## amorphous 3:1:1 indium-gallium-zinc oxide, In atom (bonded to 5 O; 3.90 Å from the defect) at interstitial H (charge -1; as H on metal; nearest metals Zn at 1.6 Å, In at 1.9 Å, In at 3.0 Å, In at 3.4 Å and In at 3.5 Å)
r²SCAN results
remark: not checked against measurements; a learned potential made the glass; usually not the lowest form at this charge; without the cell's charged background, about 0.2 eV higher per unit of positive charge; with the core hole its sign may differ
In 1s binding energy shift in the initial-state approximation, relative to the In mean in the pristine film: -0.30 eV
initial-state indium 1s core-electron binding energy minus that of the same atom without the defect: -0.32 eV

## wurtzite GaN (P63mc), As on N's site next to Mn on Ga's site, charge 0, spin 2, about C3v symmetry, nucleus: Mn with 3 N at 1.99 to 2.00 Å and 1 As at 2.31 Å, part of the defect and with the most spin
r²SCAN on HSE06 geometries results
remark: transition-metal guests' couplings missed their lab check; the orbital term is left out, and may be large
⁵⁵Mn isotropic hyperfine coupling constant: -55.2 MHz
dipolar part T of the ⁵⁵Mn hyperfine interaction (A∥ = a_iso + 2T): -25.1 MHz

## the reactant complex of the gas-phase protolysis W(NH2)F5 + NH3 → W(NH2)2F4 + HF, singlet
ωB97X-D3(BJ) results
ΔS with respect to the free reactants at 298 K and 1 bar: -154.0 J/(mol K)
Hirshfeld charge of the first reactant fragment: -0.28 e

## polar orthorhombic (Pca21) ZrO2 with Sn on 6.25% of the cation sites, (001) film at -2% biaxial strain, one quasi-random Zr30Sn2O64 cell, single domain, axis 1 the long one and 3 along the polarization as counted from fluorite
GGA-PBEsol results
remark: not checked against measurements
d33,eff of a clamped film along the film normal: -2.71 pm/V

## amorphous 2:2:1 indium-gallium-zinc oxide, O atom (bonded to 4 In; to 3 In without the defect; 3.24 Å from the defect) at interstitial H (charge +1; as a hydroxyl; nearest metals In at 2.7 Å, Zn at 2.9 Å, In at 3.0 Å, Zn at 3.0 Å and In at 3.0 Å)
LAK on r²SCAN geometries results
remark: such values missed their lab check; a learned potential made the glass; includes a lasting rearrangement of the glass
C_Q (e²qQ/h) of ¹⁷O: 2.24 MHz

## zinc-blende GaAs (F-43m), Ga on As's site next to S on As's site, charge 0, spin 1/2, about C1 symmetry, nucleus: Ga with 3 As at 2.44 to 2.48 Å and 1 Ga at 2.52 Å, 2.52 Å from the atom with the most spin
PBEsol on HSE06 geometries results
remark: sensitive to the k-mesh
local spin population from Voronoi analysis: 0.154 electrons

## (111)-oriented CoSi2 with a bare surface ending in the atomic planes Si, Co, Si, surface Co atom (bonded to 7 Si, and to Nb of the adsorbate; 0.6 Å below the adsorbate-free surface's top heavy atom; one of 3 alike) beside reacted NbCl5 (split into Cl3Nb (on Co and Si) and 2 × Cl (on Si)), θ = 0.91 nm⁻²
r²SCAN ΔSCF on r²SCAN+rVV10 geometries results
remark: its lab check passed, but had no case like this; its calibration, in a metal, may not carry over; other products may be lower
Co 2p3/2 core-level binding energy relative to EF (calibrated against one experimental peak): 778.39 eV

## stibnite Sb2S3 (Pnma), interstitial Zn
r²SCAN+rVV10 with HSE06 band edges results
remark: a lower state may be missing
zero-phonon line for electron capture in charge state +1: 1.08 eV
Franck–Condon relaxation energy on electron trapping by the +1 charge state: 0.99 eV

## aqueous-phase attack of the H2PO4⁻ ion that cleaves the Si–N bond of Si(NHSiH3)F2-NHSiH3 (a cluster representing silicon nitride), associative pathway, 3 additional explicit waters, etchant concentration 1 mol/L
LC-ωPBE-D3(BJ)/SMD//B3LYP-D4 results
remark: this method missed its lab check
Gibbs free energy of the product complex relative to the separated reactants at 25 °C: -38.6 kJ/mol

## amorphous oxide of In and Zn in the atomic ratio 1:2, O atom (bonded to 2 In and 2 Zn; 2.52 Å from the defect) at an O vacancy (charge +2; the missing O was bonded to 2 In and 2 Zn; nearest metals In at 2.2 Å, Zn at 2.2 Å, In at 2.3 Å, Zn at 2.8 Å and Zn at 3.4 Å)
HSE06 on r²SCAN geometries results
remark: such values missed their lab check; a learned potential made the glass
C_Q (e²qQ/h) of ¹⁷O: -2.60 MHz

## the reaction SiBr2CH3* → CH3* + SiBr2* on W(110)
RPBE//rev-vdW-DF2 results
remark: the barrier may be far too high, as the path may not begin at the reactant's lowest pose; only an estimate, as no saddle converged; a reactant or product has no intact minimum; further bonds break past the saddle
activation energy from the adsorbed reactant: 1.86 eV

## zinc-blende InP (F-43m), In on P's site, charge +1, spin 3/2, about Td symmetry, nucleus: In with 3 P at 2.54 Å and 1 In at 2.84 Å, 2.84 Å from the atom with the most spin, mean of 4 alike
DD-PBE0 on HSE06 geometries results
local spin population from Voronoi analysis: 0.209 electrons

## the reactant complex of the gas-phase oxidative addition MoHCp(CO)2 + CH3CH2I → MoH(C2H5)CpI(CO)2, singlet
ωB97X-D3(BJ) results
d(C–I) for the bond broken by the reaction: 2.13 angstrom
MBO(C–I) for the bond broken during the reaction: 0.99
distance between the Mo and C atoms that become bonded in the reaction: 3.87 angstrom
Mayer bond index of the Mo-C bond that the reaction creates: 0.00
distance between the Mo and I atoms that become bonded in the reaction: 2.72 angstrom
Mayer bond index of the Mo-I bond that the reaction creates: 0.63

## reaction Ir(EtCp)(chd)* → Ir(cyclo[CH2CHCHCHCHCH])(EtCp)* + H* on Ir(111) precovered with 5.0 O per nm², 1.61 nm² cell, chd: 1,3-cyclohexadiene
harmonic transition-state theory on RPBE//rev-vdW-DF2 results
remark: any barrier to entering the layer is left out; may be too fast, as any rise to the separated fragments isn't counted
log10 of the reactive sticking probability at 300 °C, assuming no blocking by the layer: -10.3

## reaction chd* → cyclo[CH2CHCHCHCHCH]* + H* on Ru(0001) precovered with 3.1 Me-amd per nm², 1.59 nm² cell, Me-amd: N,N'-dimethylacetamidinate, chd: 1,3-cyclohexadiene
optB88-vdW//rev-vdW-DF2 results
remark: the same calculation in rev-vdW-DF2 missed its lab check on clean surfaces' barriers; it binds differently on the clean surface; the clean surface's cell may differ in width
transition-state energy relative to that on the clean surface, both referenced to the gas phase: 2.62 eV

## hydroxylated α-Al2O3(1-102) surface with 4.1 terminal and 4.1 bridging OH groups per nm², Cl atom (in ClH2Si; bonded to Si) of reacted SiH2Cl2 (split into ClH2Si (on O) and Cl (on Al)), θ = 0.82 nm⁻²
r²SCAN ΔSCF on r²SCAN+rVV10 geometries results
remark: its lab check passed, but had no case like this; other products may be lower
binding energy Eb of the chlorine 2p3/2 level with respect to the vacuum level of the surface without adsorbates (calibrated to one measured line): 205.98 eV

## gas-phase reaction of IrCl3 with HI giving the oxidative-addition product IrHCl3I
PBE0-D3(BJ)//ωB97X-D3(BJ) results
remark: the same calculation in ωB97M-V missed its lab check on activation energies; strong spin-orbit coupling is left out
activation enthalpy ΔH‡ at 298 K for the triplet pathway from isolated reactants: -46.0 kJ/mol

## zinc-blende CdTe (F-43m), Pd on Cd's site, net spin 3 μB at charge +1 and 2 μB at charge 0
r²SCAN results
remark: such energies were too low in their lab check
Eem for electron capture at q = +1 (vertical, if radiative): 0.89 eV
vertical excitation energy from the VBM to the defect level, initial charge state +1: 0.29 eV

## amorphous SiO2 with 4.1 OH per nm², Br atom (in Br2Ti; bonded to Ti; one of 2 alike) of the adsorbed product of the step O-H* + O-TiBr3* → (O)2TiBr2* + HBr (earlier: TiBr4 binds at O-H and loses Br as HBr), coverage 0.69 per nm²
PBEsol ΔSCF on r²SCAN+rVV10 geometries results
remark: not checked against measurements; one small patch, and a learned potential made the glass; the surface is metastable, as it has a lower form; the product may have lower forms
Br 3d5/2 binding energy minus that of Br bonded to Ti in gaseous TiBr4: -0.89 eV

## GaF3(01-12) at its fivefold site, top Ga atom (originally bonded to 5 F) carrying 2 H (the surface has 2 F fewer), 2.01 nm² cell
r²SCAN+rVV10 results
remark: a state may be metastable
Bader charge q of the gallium atom: 1.80 e
summed ligand Bader charge: -0.73 e
outward displacement of the Ga atom: 0.39 angstrom
minimum Ga-surface bond length: 1.92 angstrom
number of remaining Ga–surface bonds: 4

## V_S + Cl near the interface of amorphous HfO2 on single-layer WS2, located in the single layer of WS2, 1.5 Å off interface #1
TASK results
remark: one site in one model; shallow levels aren't counted; includes a wider rearrangement of the stack; its depth differs with its charge
stable defect charge at EF = EV of 1L-WS2: 1 e
lowest-energy charge state when the Fermi level is at the conduction band edge of the WS2 monolayer: -2 e

## aqueous-phase hydrolysis of the Si-O linkage by water in the Si(OH)2F-OSi(OH)3 cluster representing SiO2, 6 additional explicit water molecules, pure water, associative mechanism
B3LYP-D4/C-PCM results
remark: this method missed its lab check
Gibbs free energy at 25 °C of the upper point relative to the lower point (points taken from the ωB97M-V barrier): 60.1 kJ/mol

## 4H-SiC (P63mc), F on C's site next to a vacancy of C, on the quasi-cubic site of C and the quasi-cubic site of C, net spin 1 μB at charge 0 and 0 μB at charge -1
r²SCAN results
remark: such energies were too low in their lab check
Eem for electron capture at q = 0 (vertical, if radiative): 0.21 eV
E_abs for electron photoemission to the conduction band from q = -1 (vertical): 1.39 eV
Eem for hole capture at q = -1 (vertical, if radiative): 1.21 eV
vertical excitation energy from the VBM to the defect level, initial charge state 0: 2.40 eV

## zinc-blende GaP (F-43m), Cd on Ga's site next to a vacancy of Ga, in its lowest form at each charge
DD-r²SCAN results
remark: the pair may not be bound; not checked against measurements
lowest eigenvalue of the elastic dipole tensor in charge state -4, with the Fermi level at the VBM (positive for lattice expansion): -1.3 eV
second-largest principal value of the elastic dipole tensor Pij at q = -4 with the Fermi level at the valence band edge (positive sign for expansion): -0.4 eV
most positive principal value of the elastic dipole tensor for charge state -4, Fermi level pinned at the VBM (positive for an expansive defect): 0.4 eV

## protonolysis reaction MoO2Cl2(g) + HBr(g) → MoO2BrCl(g) + HCl(g)
CCSD(T)//ωB97X-D3(BJ) results
remark: the same calculation in ωB97M-V missed its lab check on transition metals' reaction enthalpies
reaction enthalpy ΔHr (298 K): -7.5 kJ/mol

## amorphous oxide of In and Ga in the atomic ratio 1:2, O atom (bonded to 1 In and 3 Ga; 2.70 Å from the defect) at an O vacancy holding one H (charge -1; as H on metal; the missing O was bonded to 3 Ga; nearest metals Ga at 1.9 Å, Ga at 2.2 Å, Ga at 2.5 Å, Ga at 2.5 Å and Ga at 2.9 Å)
LAK on r²SCAN geometries results
remark: such values missed their lab check; a learned potential made the glass; metals trap two of the electrons, and in HSE06 such forms are almost never as stable as charge +1; includes a lasting rearrangement of the glass
C_Q (e²qQ/h) of ¹⁷O: 3.56 MHz

## S-for-anion substituted P42/nmc ZrO2, 1.56% of the anion sites, σ = 0, Zr32O63S supercell
r²SCAN+rVV10 results
remark: not checked against measurements
calculated band gap (counting any defect levels): 3.8 eV

## Zr(NMe2)4 adsorbed on Si(100)-(2×1), with one NH2 and one H on each dimer, and every NH2 on the same side of the row, molecular adsorbate, areal density 0.85 nm⁻²
RPBE-D3//r²SCAN+rVV10 results
remark: not checked against measurements
E_slab+ads − E_slab − E_ads,free: -0.92 eV

## m-HfO2, substitutional lutetium on the hafnium site paired with substitutional titanium on the hafnium site (LuHf–TiHf), charge +2, spin 3/2, about C1 symmetry, nucleus: O with 3 Hf at 2.03 to 2.19 Å, 4.03 Å from the atom with the most spin
DD-PBE0 on HSE06 geometries results
isotropic part of the ¹⁷O hyperfine tensor: -5.01 MHz
¹⁷O dipolar hyperfine coupling T (A∥ = a_iso + 2T): -4.75 MHz
oxygen-17 quadrupole coupling constant (QCC): -1.59 MHz
local spin population from Voronoi analysis: 0.092 electrons

## bare Mo(110), C atom (bonded to 3 H and N; one of 4 alike) of intact adsorbed Mo(NtBu)2(NMe2)2, coverage 0.65 per nm²
r²SCAN+rVV10 results
remark: at best metastable, as a reacted form is lower
minimum C–H bond length: 1.10 angstrom
max. C-H bond distance: 1.11 angstrom
d(C–N): 1.46 angstrom
height h above the top non-H atom of the adsorbate-free slab: 2.6 angstrom

## a 4-layer stack of H-MoTe2 in AbA BcB AbA BcB stacking, sites lettered from the bottom, anions in capitals
optB86b-vdW results
remark: not checked against measurements; sensitive to the choice of valence shells
binding energy per interface between layers: 24.87 meV/Å²

## Si-substituted InAlP2 (P-4m2, 12.5% of the In sublattice, dopant concentration 1.4×10²¹ cm⁻³), ordered alloy, neutral dopants in a periodic supercell, undoped r2SCAN lattice parameters, without SOC
r²SCAN results
remark: not checked against measurements; the sampled k-points may miss some valleys
height of the Fermi level above the conduction band bottom in the undoped crystal with the same free-electron density and a uniform neutralising background: 0.383 eV